Calculated properties

Within r2SCAN+rVV10, the La₅PSe₄ (100) surface [I4/mmm] (8.5 Å film) is found to have a surface energy of 1.2 J/m².